Task: estimate the optB86b-vdW result for NiFe2 (Immm, #71).
Answer: net magnetic moment μ 1.91 μB/atom